Compound  Space group  Theory  Result
MnSn2I6  P-31m  r²SCAN+U+rVV10  exfoliation energy normalised by in-plane area 11.7 meV/Å^2; exfoliation energy E_exf 65 meV per atom; interlayer binding energy for an energetically more favourable stacking 12.0 meV/Å^2
ZrS2Cl2  C2/m  r²SCAN+rVV10  exfoliation energy normalised by in-plane area 14.3 meV/Å^2; exfoliation energy E_exf 54 meV per atom; single-layer ionisation potential 6.48 eV; monolayer electron affinity 4.55 eV
SnS  P63mc  r²SCAN+rVV10  exfoliation energy normalised by in-plane area 19.3 meV/Å^2; exfoliation energy E_exf 120 meV per atom; electrostatic potential step across the monolayer 1.00 eV; monolayer thickness excluding van der Waals radii 1.45 Å
ScSAt  #59  r²SCAN+rVV10  exfoliation energy normalised by in-plane area 14.7 meV/Å^2; exfoliation energy E_exf 49 meV per atom; single-layer ionisation potential 5.89 eV; monolayer electron affinity 4.19 eV